Calculated properties

We ran PET-OMat-S (machine-learned potential) on Sc3CoIn3Ge2 (P-62m) and found that its volume is 19.6 Å³/atom.

We ran r²SCAN on Ru2CuAl3 (P4/mmm) and found that its volume is 13.2 Å³/atom.

We ran GGA-PBEsol on B2 Hf1 O6 Pb1 (R-3, rhombohedral) and found that its volume is 12.1 Å³/atom.

When CaZnTi4O8 (Amm2) is calculated with GGA-PBEsol, the volume is 10.1 Å³/atom.